DFT results

formula, system, theory, intrinsic atomic orbital charge on Pt [e], intrinsic atomic orbital charge on the Cl ligand [e], mean intrinsic atomic orbital charge per water ligand [e], intrinsic atomic orbital charge on the most positive H [e]
[PtCl(H₂O)₃]⁺ dissolved in water, "four-coordinate square planar, total spin 0", ωB97M-V/SMD//B3LYP-D4 with no outer waters, 0.84, -0.54, 0.23, 0.458